First-principles data

Formula  Space group  Case  Functional  Remark  Result  measured
TiO  P-62m  +3% biaxial strain in the (0001) plane  rSCAN  -  density of states N(E) averaged over approximately EF ± 0.2 eV 0.129 states/eV per atom; ΔE vs. the undeformed cell 24.75 meV atom⁻¹; average of the two in-plane principal stresses (tension taken as positive) 13.01 GPa  -
tetragonal InHg2AgSe4  #121  -2% biaxial strain parallel to (001)  r²SCAN  -  relative change in the (001) interplanar spacing 3.037 %  -
tetragonal Ni2Ag4Ti2B  #139  -  HSE06  -  total magnetic moment per atom 0.48 μB per atom  -
RuPt2CuAl2  P-4m2  -  LDA  -  density of states N(E) averaged over approximately EF ± 0.2 eV 0.681 states/eV per atom  -
orthorhombic Ga3AlTi2Lu  #42  -  r2SCAN+SOC  -  formation enthalpy -0.56 eV atom⁻¹  -
SrCaPd2Ga2  P-3m1  -  r²SCAN  -  density of states N(E) averaged over approximately EF ± 0.2 eV 0.584 states/eV per atom  -
TiMnRu2  P4/mmm  -  optB88-vdW+SOC  -  total magnetic moment per atom 0.80 μB per atom  -
rhombohedral Sr2AsI  #166  +3% [1-100] uniaxial strain  r²SCAN  -  lowest zone-center optical phonon frequency (negative if imaginary) 52.93 cm-1  -
cubic ordered Zr0.25Ti0.75C  #221  -  r²SCAN  -  cell volume per atom 10.9 Å³ per atom  -
orthorhombic ordered Rb0.5Na0.5Mg0.25Zn0.75As  #42  -  PBEsol  doubtful: the gap is so narrow that the bands may be inverted  me* 0.06 m0  -
Rb2KTlI4  P2/m  +2.4% uniaxial strain along [100], other dimensions held  PBEsol  without LO-TO splitting  ω_max(Γ) 106 cm-1  -
trigonal Sn2ZrS5Se  #156  +0.8% biaxial strain parallel to (0001)  r2SCAN+D3(BJ)  -  lowest zone-center optical phonon frequency (negative if imaginary) 21.56 cm-1  -
tetragonal Au4Nb  #87  -1.6% [001] uniaxial strain  r²SCAN  -  density of states N(E) averaged over approximately EF ± 0.2 eV 0.911 states/eV per atom; ΔE vs. the undeformed cell 1.109 meV atom⁻¹; uniaxial stress (+ tensile, − compressive) -0.964 GPa  -
orthorhombic In2Al2N2PAs  #25  -  HSE06  -  cell volume per atom 17.7 Å³ per atom  -
monoclinic Sr2ZnPBi  #11  -  PBEsol  -  lowest zone-center optical phonon frequency (negative if imaginary) 38.41 cm-1; Tr(κL)/3 at 300 K 1.526 W/mK; average κL at 300 K (isotopically pure) 1.534 W/mK  -
Zr2Co2Ag  Immm  -1.5% biaxial strain in the (001) plane  PBEsol  -  computed E_gap 0.00 eV  -
cubic FeV3  #223  -  PBEsol  -  density of states N(E) averaged over approximately EF ± 0.2 eV 0.788 states/eV per atom  -
orthorhombic PbPd2Ca  #71  -  optB88-vdW  -  density of states N(E) averaged over approximately EF ± 0.4 eV 0.504 states/eV per atom  -
BaIrF6  R-3m  -1.5% biaxial strain in the (11-20) plane  SevenNet-l3i5 (machine-learned potential)  without LO-TO splitting  ω_max(Γ) 582 cm-1  -
tetragonal InRh2Gd  #139  -  PET-OMat-S (machine-learned potential)  -  Γ-point frequency of the computational cell's topmost phonon branch 162.9 cm-1  -
MgTi2Sn  P4/mmm  -  HSE12s  -  density of states N(E) averaged over approximately EF ± 0.2 eV 0.605 states/eV per atom; average band velocity magnitude at EF 4.274 10⁵ m/s  -
Ga4AlAs5  I-4  -  PET-OMAD-S (machine-learned potential)  -  lowest zone-center optical phonon frequency (negative if imaginary) 82.87 cm-1  -
R-Nb2O5  C2/m  -1% uniaxial strain along [001]  PBEsol  -  lowest zone-center optical phonon frequency (negative if imaginary) 114.2 cm-1; one-third of the trace of the high-frequency dielectric tensor 5.399; direction-averaged n(0) 2.324  unstrained Nb2O5 (B, C2/c): refractive index = 2.64 (at 632.8 nm)
triclinic Hg4Cd2Se3S3  #1  -  HLE17  -  computed E_gap 0.65 eV  -